{"compound": "a free-standing (100) film of 6 cation layers cut from polar orthorhombic (Pca21) ZrO2", "system": "polar axis c, with 2 × (O added as a peroxide) on each face per 26 Å² cell", "method": "one-shot HSE06 on r²SCAN+rVV10 orbitals and geometries", "remark": "not checked against measurements; the bare film is only metastable", "chemisorption energy per O from O2 as a peroxo species on the bare film (negative when favoured) [eV]": 0.521, "ionisation energy change ΔIE from the bare film (bulk band-edge reference, two-face average) [eV]": 1.22}
{"compound": "unsupported (101) nanosheet comprising 5 cationic layers of t-HfO2 (P42/nmc)", "system": "indexed on a 3.6 × 3.6 × 5.2 Å cell, with 1 HF taken up on each face per 45 Å² cell", "method": "LDA on r²SCAN+rVV10 geometries", "remark": "not checked against measurements; the bare film is only metastable", "integral adsorption energy per HF, starting from the uncovered film (negative for exothermic uptake) [eV]": -2.610}